rev-vdW-DF2 predicts that an ordered monolayer of the thiol C12H10S (R-SH → RS* + ½ H2, R = biphenyl-4-yl) on (111) face of bare aluminum (coverage 4.84 molecules nm⁻², 2 per surface cell) (remark: this kind of calculation missed its lab check) has a monolayer thickness (from the uncoated surface's top atom to the molecules', not counting H) of 10.2 Å.
DD-PBE0 on HSE06 geometries predicts that a C dopant on a B site paired with a C dopant on a B site in zinc blende BN (charge state -1, total spin 1/2, approximate point group C1) (remark: this charge is never the stable one) has a net spin on all the B atoms of 0.11 electrons, a net spin on all the C atoms of 0.51 electrons and a net spin on all the N atoms of 0.38 electrons.
HSE06 on r²SCAN geometries gives Cr_Si at the Si core of the basal-plane 30° Shockley partial dislocation in SiC (P6₃mc) (4H polytype, Burgers vector 1/3⟨1-100⟩, line along ⟨11-20⟩, glide plane (0001), core structure: glide set, with its core atoms paired along the line, one defect per 12.3 Å of line) (remark: not checked against measurements) a transition level above the bulk valence band (-1/-2, in the bulk) of 3.04 eV.
DFT-r2SCAN predicts that a Zn atom (bonded to 4 O; 3.65 Å from the defect) at an O vacancy (charge +2; the missing O was bonded to 3 In and 1 Ga; nearest metals In at 2.0 Å, In at 2.2 Å, Ga at 2.4 Å, In at 2.8 Å and Zn at 3.6 Å) in low-density amorphous InGaZnO₄ (4.75 g/cm³) (remark: such values missed their lab check; a learned potential made the glass; includes a lasting rearrangement of the glass) has a quadrupole coupling C_Q of ⁶⁷Zn of 28.1 MHz and a field-gradient asymmetry η of 0.47.
r²SCAN+rVV10 predicts that a cluster of 3 Pd atoms on the bare InP(110) surface (energetically lowest form found, including reactive binding to the surface) (remark: it reacts with the surface, and a lower structure may well be missing) has a shortest Pd-Pd distance within the cluster of 2.66 Å, a shortest distance to a surface P atom of 2.32 Å, a net Bader charge on the cluster of -0.80 e, a net Hirshfeld spin moment on the cluster of 0.0 μB and an adhesion energy against the free cluster frozen in this shape (positive if bound) of 9.13 eV.
harmonic transition-state theory on RPBE//rev-vdW-DF2 gives CH₃CH(CH₃)NCH(ads) → CH₃C(CH₃)NCH(ads) + H(ads) on Al-terminated NiAl(100) a log10 of the forward rate constant in s⁻¹ (200 °C) of 2.7, a log10 of the forward rate constant in s⁻¹ (300 °C) of 4.5, a log10 of the forward rate constant in s⁻¹ (400 °C) of 5.7 and a log10 of the backward rate constant in s⁻¹ (300 °C, per site at unit coverages) of 6.3.
RPBE ΔSCF on r²SCAN+rVV10 geometries predicts that a C atom (bonded to 2 H, N and C; one of 4 alike) of intact adsorbed Hf(NEtMe)4 on clean (010)-oriented NiSi surface (Pnma convention, b shorter than a and c) (adsorbate coverage of 0.44 per nm²) (remark: not checked against measurements; the thin slab distorts; the surface is metastable, as it has a lower form; the hole is probably overscreened in this small cell; a charge-transfer final state, so the main line may lie higher) has a core-level C 1s binding-energy shift (relative to C bonded to 2 H, N and C in gaseous Hf(NEtMe)4, after adding the adsorbate-free surface's work function) of 0.19 eV.
r²SCAN+rVV10 predicts that the reaction SiH2Cl2 → SiH2Cl* + Cl* (dissociative adsorption) on anatase TiO₂(101) without adsorbates (periodic cell with a 1.16 nm² cross section) (remark: not checked against measurements; other bonds change too) has a reaction energy (from the separated reactants to the product) of -1.41 eV.
a mean-field microkinetic model on r²SCAN+rVV10//rev-vdW-DF2 (worse than guessing on published processes) predicts that thermal, non-plasma ALD of copper films on Cu(111) from Cu(hfac)(cod) and H₂O₂ in sequence (doses: 10 Pa for 2 s then 100 Pa for 10 s, with 5 s purges, cod: 1,5-cyclooctadiene, hfac: hexafluoroacetylacetonate) (remark: this model missed its lab check; the precursor already loosens a ligand as it lands; the model has no sink for the precursor's carbon, so any that stays limits growth; no sign that the precursor is stable; saturation is unsure, as dense layers rebuild the surface) has a highest temperature of the ALD window (scanned from 50 to 400 °C) of 400 °C.
HSE06 on r²SCAN geometries predicts that an O atom (bonded to 1 In and 3 Zn; 3.11 Å from the defect) at interstitial H (charge -1; as a hydroxyl; nearest metals Zn at 2.3 Å, Zn at 2.4 Å, In at 2.8 Å, Zn at 3.0 Å and In at 3.0 Å) in amorphous ternary oxide containing indium and zinc in a mole ratio of 1 to 2 (remark: such values missed their lab check; a learned potential made the glass; it may ionize in a larger cell; metals trap two of the electrons, and in HSE06 such forms are almost never as stable as charge +1) has a quadrupole coupling C_Q of ¹⁷O of 2.06 MHz.
r²SCAN + T-matrix predicts that H in an interstitial position in AlN (q = +1) (remark: not checked against measurements; the defect's scattering is probably a little low; a charged defect's resonance can depend on the cell's size; rough, as an atom is too loosely held to be harmonic) has a lowest resonant phonon-scattering frequency (sharp or broad, from the scattering phase shifts) of 3.6 THz.
DFT-r2SCAN predicts that an O atom (bonded to 3 In and 1 Zn; 3.46 Å from the defect) at an O vacancy (charge +2; the missing O was bonded to 4 In; nearest metals In at 2.1 Å, In at 2.3 Å, In at 2.5 Å, In at 2.6 Å and In at 3.3 Å) in amorphous ternary oxide containing indium and zinc in a mole ratio of 2 to 1 (remark: not checked against measurements; a learned potential made the glass; without the cell's charged background, about 0.2 eV higher per unit of positive charge; with the core hole its sign may differ) has an initial-state O 1s binding-energy shift (relative to its element's mean in the defect-free film) of 0.17 eV and an initial-state O 1s binding-energy shift (relative to the same atom without the defect) of 0.20 eV.
HSE06 on r²SCAN geometries predicts that an O atom (bonded to 1 In, 1 Ga and 1 Zn; to 2 In and 2 Zn without the defect; 3.18 Å from the defect) at an O vacancy (charge +2; the missing O was bonded to 1 In and 2 Ga; nearest metals In at 1.9 Å, Ga at 2.2 Å, Ga at 2.7 Å, Ga at 3.4 Å and Ga at 3.5 Å) in amorphous In-Ga-Zn oxide (In:Ga:Zn = 3:2:1) (remark: such values missed their lab check; a learned potential made the glass; includes a lasting rearrangement of the glass) has a quadrupole coupling C_Q of ¹⁷O of 5.03 MHz.
DFT-HSE06 predicts that W on Hf's site next to a vacancy of O in monoclinic HfO2 (P21/c) (on the O site with 4 Hf neighbours at a mean 2.20 Å, net spin 1 μB at charge +1 and 2 μB at charge 0) (remark: such values missed their lab check) has a relaxation energy (charge +1, from the geometry of charge 0) of 0.84 eV, a Huang Rhys factor (charge +1, from the geometry of charge 0) of 19, an effective phonon energy (charge +1, along the +1/0 configuration coordinate) of 36 meV, a relaxation energy (charge 0, from the geometry of charge +1) of 0.85 eV, a Huang Rhys factor (charge 0, from the geometry of charge +1) of 20 and an effective phonon energy (charge 0, along the +1/0 configuration coordinate) of 35 meV.
rev-vdW-DF2 gives atomic carbon incorporated interstitially just below the (101̄1)-oriented Ru surface (C in its lowest-energy position at depths up to 2.15 Å, 1.5 atoms nm⁻²) a largest displacement of a host atom of 0.98 Å and a strain energy of the host lattice of 1.56 eV.
r²SCAN on HSE06 geometries predicts that an Ag dopant on a Si site in β-Si₃N₄ (charge +1, spin 2, about Cs symmetry, nucleus: N with 2 Si at 1.76 Å and 1 Ag at 2.03 Å, with the most spin) (remark: the ground state is unsure) has a quadrupole coupling eQVzz/h of ¹⁴N of 1.92 MHz and a net spin on the atom (in its Voronoi cell) of 0.860 electrons.
DFT-PBEsol predicts that Be/W co-substituted anatase TiO₂ with 1 Be and 1 W on the Ti sublattice per 16 f.u. (most stable configuration found, cell and ions fully relaxed, P1 symmetry, ideal anatase axes (a ≤ b), single-domain response at fixed strain, T = 0 K) (remark: the same calculation in r2SCAN+rVV10 missed its lab check; the cell is polar, so this may be a frozen ferroelectric's response) has a mean static permittivity of 48.7, a static permittivity along a of 57.2, a static permittivity along b of 62.3 and a static permittivity along c of 26.6.
G0W0@ωB97X-D3(BJ)//ωB97X-D3(BJ) gives gaseous Mo(CO)6 (name: hexacarbonylmolybdenum) (remark: not checked against measurements) a binding energy of occupied level 1 (counted from the highest, with levels of like energy grouped) of 8.3 eV, a binding energy of occupied level 2 (counted from the highest, with levels of like energy grouped) of 13.9 eV, a binding energy of occupied level 3 (counted from the highest, with levels of like energy grouped) of 15.5 eV, a binding energy of occupied level 4 (counted from the highest, with levels of like energy grouped) of 15.8 eV, a binding energy of occupied level 5 (counted from the highest, with levels of like energy grouped) of 16.1 eV and a binding energy of occupied level 6 (counted from the highest, with levels of like energy grouped) of 16.5 eV.
PBEsol on r²SCAN geometries predicts that substitutional Au on the Zr site in amorphous Ru₅₀Zr₅₀ (sample mean, one value per site) (remark: not checked against measurements; a learned potential made the glass; only 1 site gave a value; sites were chosen for an easy hop of the host's atom) has a binding energy to a neighbouring Zr vacancy (positive if they attract) of 0.16 eV.
DFT-r2SCAN predicts that N interstitial at the (0001) I2 stacking fault in Os (P6₃/mmc) has a Bader charge of N (on the lowest site in the fault) of -1.24 e, a distance from N to its nearest atom (on the lowest site in the fault) of 2.061 Å, a Bader charge of N (far from the fault) of -1.12 e, a distance from N to its nearest atom (far from the fault) of 1.861 Å and a relaxation volume (far from the fault) of 10.2 Å³.
DFT-r2SCAN predicts that an extra In atom in amorphous Ru37Ta37N26 (relaxed from the largest voids, mean over sites) (remark: this method missed its lab check; a learned potential made the glass; single hops understate the barrier to diffusion) has a barrier of the easiest single hop of 1.80 eV and a solution energy at the easiest hop's saddle (against bulk In) of 3.64 eV.
DFT-HSE06 predicts that Fe in an interstitial position in α-Al₂O₃ (R3̄c) (net magnetization 2 μB (q = +2), 3 μB (q = +1), metastable geometry for q = +2) (remark: a lower electronic state was found; such energies were too low in their lab check) has a vertical emission energy if radiative (electron capture at charge +2) of 2.51 eV, a vertical photoionization energy (electron release from charge +1) of 5.53 eV, a vertical emission energy if radiative (hole capture at charge +1) of 2.58 eV and a vertical photoionization energy (hole release from charge +2) of 5.60 eV.
DFT-r2SCAN predicts that an O atom (bonded to 2 In and 2 Ga; 3.74 Å from the defect) at interstitial H (charge -1; as a hydroxyl; nearest metals In at 2.4 Å, Ga at 2.6 Å, In at 2.6 Å, In at 2.7 Å and In at 2.8 Å) in amorphous ternary oxide containing indium and gallium in a mole ratio of 3 to 1 (remark: such values missed their lab check; a learned potential made the glass; it may ionize in a larger cell; metals trap two of the electrons, and in HSE06 such forms are almost never as stable as charge +1) has a quadrupole coupling C_Q of ¹⁷O of -4.10 MHz and a field-gradient asymmetry η of 0.60.
DFT-r2SCAN gives a Ga atom (bonded to 5 O; 2.72 Å from the defect) at interstitial H (charge +1; as a hydroxyl; nearest metals Ga at 2.2 Å, Zn at 2.4 Å, Ga at 2.7 Å, In at 2.8 Å and In at 2.9 Å) in amorphous In-Ga-Zn oxide (In:Ga:Zn = 1:4:1) (remark: not checked against measurements; a learned potential made the glass; without the cell's charged background, about 0.2 eV higher per unit of positive charge; with the core hole its sign may differ) an initial-state Ga 1s binding-energy shift (relative to its element's mean in the defect-free film) of 0.28 eV and an initial-state Ga 1s binding-energy shift (relative to the same atom without the defect) of 0.32 eV.
optB88-vdW//rev-vdW-DF2 gives the decomposition of surface-bound CHOH to surface-bound HCO and hydrogen adatom on Ir(100) (remark: not checked against measurements) a reaction energy (each species adsorbed separately) of -0.52 eV.
ωB97X-D3(BJ) gives RuF₅ + CH₃ → RuF₄ + CH₃F (abstraction, gas phase) a Ru-F distance (reacting bond in the first reactant) of 1.83 Å, a Ru-F Mayer bond order (reacting bond in the first reactant) of 0.89 and a Hirshfeld charge on the Ru in the first reactant of 1.02 e.
DFT-r2SCAN predicts that an Y dopant on a Hf site paired with H in an interstitial position in ordered Hf₀.₅Zr₀.₅O₂ (Pc) (-2 charge state, polar o-phase, Hf and Zr ordered on alternate (001) planes) has a Bader charge of O (one atom 1.9 Å from the defect's centre) of -1.35 e, a Bader charge of O (one atom 2.0 Å from the defect's centre) of -1.33 e, a Bader charge of O (one atom 2.3 Å from the defect's centre) of -1.34 e, a Bader charge of O (one atom 2.5 Å from the defect's centre) of -1.32 e, a Bader charge of Zr (one atom 2.6 Å from the defect's centre) of 2.59 e and a Bader charge of Hf (one atom 2.7 Å from the defect's centre) of 2.60 e.
DFT-PBEsol predicts that the close-packed A-step edge (square microfacet) on the (111) face of NiSi₂ (CaF2 structure type, without reconstruction, one-layer-tall step) (remark: not checked against measurements; not resolved from the numerical error) has a step-step repulsion coefficient A (in an energy per length of A/w² for terraces of width w) of -834 meV Å.
DFT-r2SCAN gives IrO₂ (P4₂/mnm) (rutile-type, (001)[010] shear, all other stress components relaxed) (remark: run without spin, though a magnetic state lies lower at the highest stress) a distance between the Ir-O neighbours that the load stretches most (at 0% shear strain) of 1.994 Å, a distance between the Ir-O neighbours that the load stretches most (at 1.4% shear strain) of 1.997 Å, a distance between the Ir-O neighbours that the load stretches most (at 3.5% shear strain) of 2.002 Å, a distance between the Ir-O neighbours that the load stretches most (at 7% shear strain) of 2.012 Å, a distance between the Ir-O neighbours that the load stretches most (at 10.5% shear strain) of 2.021 Å and a distance between the Ir-O neighbours that the load stretches most (at 14% shear strain) of 2.032 Å.
r²SCAN+rVV10 with HSE06 band edges predicts that N in an interstitial position in alpha-MoTe₂ (dopant-favourable growth limit, μ_N − μ_N(elemental) = -1.03 eV) (remark: not converged with the cell's size; a lower state may be missing; not checked against measurements) has a formation energy with Fermi level at valence band top (charge -1) of 3.96 eV.
HSE06 on r²SCAN geometries gives a Zn atom (bonded to 4 O; to 5 O without the defect; 2.70 Å from the defect) at interstitial H (charge -1; as a hydroxyl; nearest metals Zn at 2.2 Å, Zn at 2.4 Å, Zn at 2.4 Å, Zn at 2.4 Å and Zn at 2.7 Å) in amorphous ternary oxide containing gallium and zinc in a mole ratio of 1 to 2 (remark: such values missed their lab check; a learned potential made the glass; metals trap two of the electrons, and in HSE06 such forms are almost never as stable as charge +1; includes a lasting rearrangement of the glass) a quadrupole coupling C_Q of ⁶⁷Zn of -17.4 MHz.
r²SCAN on HSE06 geometries predicts that a B dopant on a Si site paired with K in an interstitial position in α-quartz SiO₂ (P3₂21) (charge +1, spin 1/2, about C1 symmetry, nucleus: O with 2 Si at 1.60 to 1.62 Å, 2.48 Å from the atom with the most spin) (remark: in a test radical the isotropic part was over 25% off the all-electron value) has an isotropic ¹⁷O hyperfine coupling a of -17.0 MHz and an axial ¹⁷O hyperfine coupling b (A∥ = a + 2b) of -14.2 MHz.